Computed values

## tetragonal BeGa2GeAs4 (I-4, No. 82)
r2SCAN+rVV10 results
net moment: 0.00 μB/atom

## trigonal Na2GeO3(10-10) surface (P31, No. 144)
PBEsol results
surface energy: 0.54 J/m2

## NdAgCl4 (P4/nbm), (101) surface
r2SCAN+rVV10 results
remark: perhaps lowered by a distortion
surface energy: 0.37 J/m2

## orthorhombic Ni4Zn3Sn(001) surface (Pmmn, No. 59), slab: large
r2SCAN results
adsorption energy of H by r2SCAN: -0.59 eV
adsorption energy of O by r2SCAN: 0.51 eV
adsorption energy of H less that of O by r2SCAN: -1.09 eV

## tetragonal Zr2Ge(332) surface (I4/mcm, No. 140)
r2SCAN results
work function: 3.95 eV

## orthorhombic TaNiAl (Imma, No. 74)
r2SCAN, from the Fermi surface results
mean plasma frequency: 3.22 eV

## triclinic PbIn16Se7S16(100) surface (P1, No. 1)
r2SCAN results
remark: may be polar
surface energy: 0.38 J/m2

## tetragonal LaNi2Si2O (I4/mmm, No. 139)
r2SCAN results
volume: 14.5 Å³/atom

## Lu2TeSIBr (P21/m), P on S's site
the study of a defect (r2SCAN+rVV10, against HSE06's band edges, with one trapped carrier's self-interaction removed) results
defect's formation energy in mid-gap, under the growth that favours it: 0.86 eV

## Tl2HfO3 (P21), (001) surface
r2SCAN+rVV10 results
ionization energy: 5.11 eV

## orthorhombic Ni2GeSe (Pmma, No. 51)
r2SCAN+rVV10 results
bulk modulus: 131 GPa

## triclinic ErMo15C8 (P1, No. 1)
r2SCAN results
energy of formation: -0.14 eV/atom

## triclinic Tl2W2O7 (P-1, No. 2)
r2SCAN+U+rVV10 results
density: 8.69 g/cm³

## tetragonal Th2HSe (P4/nmm, No. 129)
r2SCAN results
density: 9.59 g/cm³
energy above competing phases: 97 meV/atom
cohesive energy: 5.16 eV/atom
states at Fermi level: 0.67 per eV per atom

## tetragonal Ta5Ge3 (I4/mcm, No. 140)
r2SCAN results
mean energy of a set of vacancies: 1.06 eV

## triclinic BaZn3(NH2)3ClF4 (P1, No. 1)
derived from HSE06, and from the study of self-trapping (r2SCAN, with the carrier's self-interaction removed), with any spin-orbit correction results
calculated band gap, with any spin-orbit shift, less the depth of the self-trapped hole's level: 3.08 eV

## orthorhombic SnTe (Pnma, No. 62)
a learned potential, on slabs that it relaxed and DFT didn't results
mean surface energy of the equilibrium shape, from slabs that a learned potential relaxed and DFT didn't: 0.36 J/m²
share of the equilibrium shape on its main form of face, from slabs that a learned potential relaxed and DFT didn't: 33 %
flatness of the equilibrium shape, from slabs that a learned potential relaxed and DFT didn't: 1.11
elongation of the equilibrium shape, from slabs that a learned potential relaxed and DFT didn't: 1.2
sphericity of the equilibrium shape, from slabs that a learned potential relaxed and DFT didn't: 0.91

## rhombohedral SrCu6HgIn6O14 (R-3, No. 148)
PBEsol results
energy of formation: -1.23 eV/atom

## K6Au2PbO2 (Fd-3m)
r2SCAN+rVV10 results
energy of formation: -0.79 eV/atom

## rhombohedral BiZn6IO12 (R-3, No. 148)
r2SCAN+rVV10 results
density: 6.56 g/cm³
energy above competing phases: 23 meV/atom
cohesive energy: 3.65 eV/atom

## cubic NiGa2 (Fm-3m, No. 225)
r2SCAN results
energy of formation: -0.32 eV/atom

## monoclinic Tl2MoO6 (C2/c, No. 15)
r2SCAN results
electronic permittivity by r2SCAN: 6.20

## orthorhombic ZnBe3Se4 (Amm2, No. 38)
HSE06 results
calculated least direct gap: 3.33 eV

## PrAl3C3 (P-6m2), (0001) surface
r2SCAN results
work function: 2.03 eV

## Er3Zn4Si4 (P-3m1)
r2SCAN results
density: 7.00 g/cm³
energy above competing phases: 42 meV/atom
states at Fermi level: 0.37 per eV per atom

## hexagonal ordered Ge0.5Si0.5 (P-6m2, No. 187)
r2SCAN+rVV10 results
density: 3.94 g/cm³
energy above competing phases: 27 meV/atom
cohesive energy: 4.41 eV/atom

## orthorhombic ScMo2N4(110) surface (Pnnm, No. 58)
r2SCAN results
work function: 5.55 eV

## orthorhombic Ta2NbCo3Si3 (Pnma, No. 62)
r2SCAN results
shear modulus: 147 GPa
Young's modulus: 369 GPa

## InAlS2 (I4/mcm)
r2SCAN+rVV10 results
energy of formation: -0.94 eV/atom

## Mg2Ni3Cu (R-3m), (11-20) surface, no spin
r2SCAN results
surface energy: 1.75 J/m2

## orthorhombic Nb7Co6Pt2Au4Hg2Sn7 (Amm2, No. 38)
r2SCAN results
density: 11.38 g/cm³
energy above competing phases: 75 meV/atom
cohesive energy: 4.58 eV/atom
states at Fermi level: 0.17 per eV per atom

## cubic Th8C7O (Fm-3m, No. 225)
r2SCAN results
volume: 19.0 Å³/atom